crystal & case & method & net spin moment [μB/atom] \\
\hline
wolframite-type nickel molybdate & at 20 GPa & PBEsol+U & 0.33 \\